DFT results

Crystal, Case, Method, Remark, Result
"Ti(OiPr)4 adsorbed on W(110), with half a layer of O in threefold hollows (2×1)", "coverage 0.59 per nm², intact", vdW-DF2, not checked against measurements, "adsorption energy, defined as E(adsorbate/surface) − E(surface) − E(free adsorbate) -1.47 eV"
atomic I on CH₂CHCH₂-precovered Ir(111) (2.9 CH₂CHCH₂/nm²), slab cell with a surface area of 1.03 nm², optB88-vdW//rev-vdW-DF2, the same calculation in rev-vdW-DF2 missed its lab check on clean surfaces, "energy of adsorption (negative = exothermic) -2.77 eV; E_ads − E_ads(clean surface), positive if weaker 0.25 eV"
Si3H8 adsorbed on Si-terminated NiSi2(111) precovered with 5.2 CH2CHCH2 per nm², 1.15 nm² cell, optB88-vdW//rev-vdW-DF2, the same calculation in rev-vdW-DF2 missed its lab check on clean surfaces; the surface itself rearranges; the layer has a lower arrangement that the search missed; the search may have missed a lower arrangement of the layer, "energy of adsorption (negative = exothermic) -0.70 eV; E_ads − E_ads(clean surface), positive if weaker -0.06 eV"
Al(acac)I2 adsorbed on Al/Cu-terminated θ-CuAl2(101), acac: acetylacetonate, optB88-vdW//rev-vdW-DF2, "the same calculation in rev-vdW-DF2 missed its lab check; some starts fell apart, so it may be short-lived", "energy of adsorption (negative = exothermic) -1.31 eV; ΔE_form, energy zero set by solid Al and CH₄, H₂O, HI and H₂ gases -0.29 eV"
tBuNH2 adsorbed on bare monoclinic ZrO2(-111), 0.75 intact molecules per nm², rev-vdW-DF2//r²SCAN+rVV10, -, "adsorption energy, defined as E(adsorbate/surface) − E(surface) − E(free adsorbate) -1.45 eV"
CH₃OH adsorbed on Ru(101̄5) already carrying 5.9 C₂H₅ adsorbates per square nanometre, slab cell with a surface area of 1.35 nm², optB88-vdW//rev-vdW-DF2, the same calculation in rev-vdW-DF2 missed its lab check on clean surfaces; the layer has a lower arrangement that the search missed; the search may have missed a lower arrangement of the layer, "energy of adsorption (negative = exothermic) -0.51 eV; E_ads − E_ads(clean surface), positive if weaker 0.53 eV"
"Ti(NMe2)4 adsorbed on Ge(100)-(2×1), with one H on each dimer atom", 0.78 intact molecules per nm², ωB97M-V//r²SCAN+rVV10, not checked against measurements, "adsorption energy, defined as E(adsorbate/surface) − E(surface) − E(free adsorbate) -0.76 eV"
PtCl2(CO)2 adsorbed on Si-terminated PtSi(011) (axes b < a < c) precovered with 3.8 CH3 per nm², slab cell with a surface area of 1.58 nm², optB88-vdW//rev-vdW-DF2, "the same calculation in rev-vdW-DF2 missed its lab check on clean surfaces; the layer rearranges into a higher form than its reference, and a lower one may exist; an adsorbed state may be short-lived; it may split as it lands", energy of adsorption (negative = exothermic) -0.67 eV
"RuCp2 adsorbed on GaN(0001), with three F for every four top Ga atoms", 0.95 intact molecules per nm², RPBE-D3//r²SCAN+rVV10, not checked against measurements; the slab has an unscreened polarization field; a bond of the surface opens, "adsorption energy, defined as E(adsorbate/surface) − E(surface) − E(free adsorbate) -1.49 eV"
CH3 adsorbed on Al-terminated RuAl(100) precovered with 1.9 dmbd per nm², "1.61 nm² cell, dmbd: 2,3-dimethylbutadiene", r²SCAN+rVV10//rev-vdW-DF2, the same calculation in rev-vdW-DF2 missed its lab check on clean surfaces, energy of adsorption (negative = exothermic) -2.10 eV
"Br adatom on Si-precovered (11.8 per nm²), Si-terminated Mo₃Si(110)", slab cell with a surface area of 1.35 nm², optB88-vdW//rev-vdW-DF2, the same calculation in rev-vdW-DF2 missed its lab check on clean surfaces; the surface itself rearranges, "energy of adsorption (negative = exothermic) -2.97 eV; E_ads − E_ads(clean surface), positive if weaker -0.05 eV"
MoCp2Cl2 adsorbed on Mo(110) precovered with 11.4 Si per nm², slab cell with a surface area of 1.75 nm², r²SCAN+rVV10//rev-vdW-DF2, the same calculation in rev-vdW-DF2 missed its lab check on clean surfaces; the surface itself rearranges, energy of adsorption (negative = exothermic) -1.48 eV
Rh(CH₂CHCH₂)₃/Rh(111), -, optB88-vdW//rev-vdW-DF2, the same calculation in rev-vdW-DF2 missed its lab check, energy of adsorption (negative = exothermic) -1.79 eV
Cl* on Co/Si-terminated CoSi(100) with 3.4 N(CH₃)₂* per nm², slab cell with a surface area of 1.17 nm², r²SCAN+rVV10//rev-vdW-DF2, the same calculation in rev-vdW-DF2 missed its lab check on clean surfaces; the slab's lower magnetic state isn't used, "energy of adsorption (negative = exothermic) -3.72 eV; E_ads − E_ads(clean surface), positive if weaker -0.17 eV"
CH₃ on Al-terminated Al₃Ti(110) with a preadsorbed CH₃CH(CH₃)O density of 3.6 × 10¹⁴ cm⁻², slab cell with a surface area of 1.4 nm², r²SCAN+rVV10//rev-vdW-DF2, the same calculation in rev-vdW-DF2 missed its lab check on clean surfaces, "energy of adsorption (negative = exothermic) -1.78 eV; E_ads − E_ads(clean surface), positive if weaker -0.02 eV"
"NO adsorbed on fluorinated β-Ga2O3(010), with 2.9 terminal F and 8.7 bridging F per nm²", "coverage 0.73 per nm², intact", r²SCAN+rVV10, "not checked against measurements; the surface is metastable, as it has a lower form", "adsorption energy, defined as E(adsorbate/surface) − E(surface) − E(free adsorbate) -0.75 eV"
surface-bound AlH(CH₃)₂ on aluminum-terminated NiAl(100), -, optB88-vdW//rev-vdW-DF2, "the same calculation in rev-vdW-DF2 missed its lab check; some starts fell apart, so it may be short-lived", "energy of adsorption (negative = exothermic) -2.15 eV; formation energy relative to Al(s), CH₄(g) and H₂(g) -0.54 eV"
MoCl5 adsorbed on Si-terminated tetragonal MoSi2(112) precovered with 6.5 Cl per nm², 1.24 nm² cell, optB88-vdW//rev-vdW-DF2, "the same calculation in rev-vdW-DF2 missed its lab check on clean surfaces; the surface itself rearranges; the layer rearranges into a higher form than its reference, and a lower one may exist; an adsorbed state may be short-lived; may include a further rebuilding of the surface", energy of adsorption (negative = exothermic) -1.35 eV
"BCl₃ on fluorine-treated MgO(111), bridging F density 13.1 nm⁻²", 1.09 intact molecules per nm², rev-vdW-DF2//r²SCAN+rVV10, not checked against measurements, "adsorption energy, defined as E(adsorbate/surface) − E(surface) − E(free adsorbate) -0.26 eV"
CH₃ adsorbate on a tetragonal WSi₂(112) slab with Si termination and a pre-existing O adlayer of 12.9 atoms nm⁻², slab cell with a surface area of 1.24 nm², r²SCAN+rVV10//rev-vdW-DF2, the same calculation in rev-vdW-DF2 missed its lab check on clean surfaces; the surface itself rearranges; may include a further rebuilding of the surface, "energy of adsorption (negative = exothermic) -2.42 eV; E_ads − E_ads(clean surface), positive if weaker 0.45 eV"
WCl₅ adsorption on clean P4_2/mnm TiO₂(110), 0.87 intact molecules per nm², r²SCAN+rVV10, "not checked against measurements; the gap nearly closes, so it's sensitive to the cell and method; depends on the slab's thickness; at best metastable, as a reacted form is lower in r2SCAN+rVV10", "adsorption energy, defined as E(adsorbate/surface) − E(surface) − E(free adsorbate) -1.31 eV"
"hexafluoroacetylacetone (enol) adsorbed on Si(100)-(2×1), with one NH2 and one H on each dimer, and every NH2 on the same side of the row", 0.85 intact molecules per nm², RPBE-D3//r²SCAN+rVV10, "not checked against measurements; at best metastable, as a reacted form is lower in r2SCAN+rVV10", "adsorption energy, defined as E(adsorbate/surface) − E(surface) − E(free adsorbate) -0.51 eV"
SiH₃N(CH₃)₂(ads) on the mixed Sc–Si termination of ScSi(010) (unit cell edges c < a < b), -, rev-vdW-DF2, "this method missed its lab check; some starts fell apart, so it may be short-lived", energy of adsorption (negative = exothermic) -1.72 eV; formation energy w.r.t. CH₄(g) + NH₃(g) + SiH₄(g) + H₂(g) -0.10 eV
CoCp2 adsorbed on bare Al(111), 0.91 intact molecules per nm², vdW-DF2, the same calculation in r2SCAN+rVV10 missed its lab check, "adsorption energy, defined as E(adsorbate/surface) − E(surface) − E(free adsorbate) -0.54 eV"
"N₂O adsorbate on chlorinated P2_1/c HfO₂(1̄11), 2.3 terminal and 6.9 bridging Cl nm⁻²", 0.76 intact molecules per nm², HSE06-D3//r²SCAN+rVV10, not checked against measurements, "adsorption energy, defined as E(adsorbate/surface) − E(surface) − E(free adsorbate) -0.24 eV"
GeH₄ adsorbed on the clean GaAs(110) surface, 0.74 intact molecules per nm², RPBE-D3//r²SCAN+rVV10, the same calculation in r2SCAN+rVV10 missed its lab check, "adsorption energy, defined as E(adsorbate/surface) − E(surface) − E(free adsorbate) -0.28 eV"
CH₄ on Al-terminated Al₃Ta(110) with a preadsorbed CH₃ density of 8.6 × 10¹⁴ cm⁻², slab cell with a surface area of 1.4 nm², r²SCAN+rVV10//rev-vdW-DF2, the same calculation in rev-vdW-DF2 missed its lab check on clean surfaces; the layer has a lower arrangement that the search missed, "energy of adsorption (negative = exothermic) -0.14 eV; E_ads − E_ads(clean surface), positive if weaker 0.00 eV"
"HBr adsorption complex on hydroxylated α-Al₂O₃(11̄02) (4.1 terminal OH/nm², 4.1 bridging OH/nm²)", 0.82 intact molecules per nm², ωB97M-V//r²SCAN+rVV10, "not checked against measurements; at best metastable, as a reacted form is lower in r2SCAN+rVV10", "adsorption energy, defined as E(adsorbate/surface) − E(surface) − E(free adsorbate) -0.44 eV"
"N2O adsorbed on hydroxylated rutile SnO2(110), with 4.7 terminal OH and 4.7 bridging OH per nm²", "coverage 0.78 per nm², intact", ωB97M-V//r²SCAN+rVV10, not checked against measurements; depends on the slab's thickness, "adsorption energy, defined as E(adsorbate/surface) − E(surface) − E(free adsorbate) -0.30 eV"
Si₃H₈ on Ni/Si-terminated NiSi(111) + 1.9 dmap/nm² precoverage, "1.54 nm² cell, dmap: 1-dimethylamino-2-propoxide", r²SCAN+rVV10//rev-vdW-DF2, the same calculation in rev-vdW-DF2 missed its lab check on clean surfaces; an adsorbed state may be short-lived; it may split as it lands; the layer has a lower arrangement that the search missed, energy of adsorption (negative = exothermic) -0.42 eV
adsorbed HI on the Al-terminated γ-phase TiAl(110) slab with a preadsorbed I coverage of 7.3 nm⁻², slab cell with a surface area of 1.37 nm², RPBE//rev-vdW-DF2, the same calculation in rev-vdW-DF2 missed its lab check on clean surfaces; the surface itself rearranges; the layer rearranges into a lower form than its reference; the layer has a lower arrangement that the search missed; the search may have missed a lower arrangement of the layer; may include a further rebuilding of the surface, "energy of adsorption (negative = exothermic) 0.14 eV; E_ads − E_ads(clean surface), positive if weaker 0.12 eV"
atomic chlorine adsorbed on the Si-terminated (111) surface of CoSi₂ with 3.6 preadsorbed N(CH₃)₂ per nm², slab cell with a surface area of 1.12 nm², optB88-vdW//rev-vdW-DF2, the same calculation in rev-vdW-DF2 missed its lab check on clean surfaces, "energy of adsorption (negative = exothermic) -3.31 eV; E_ads − E_ads(clean surface), positive if weaker -0.16 eV"